First-principles data

- protonolysis reaction PtCl2(CO)2 + (CH3)2NNH2 → Pt(CH3N(CH3)NH)Cl(CO)2 + HCl in the gas phase: transition-state theory with Eckart tunneling on PBE0-D3(BJ)//ωB97X-D3(BJ) (remark: the same calculation in ωB97M-V missed its lab check on rates) log10 k at 100 °C (high-pressure limit, k in cm³ molecule⁻¹ s⁻¹) -34.2, log10 k at 200 °C (high-pressure limit, k in cm³ molecule⁻¹ s⁻¹) -30.3, log10 k at 300 °C (high-pressure limit, k in cm³ molecule⁻¹ s⁻¹) -27.7, log10 k at 400 °C (high-pressure limit, k in cm³ molecule⁻¹ s⁻¹) -25.9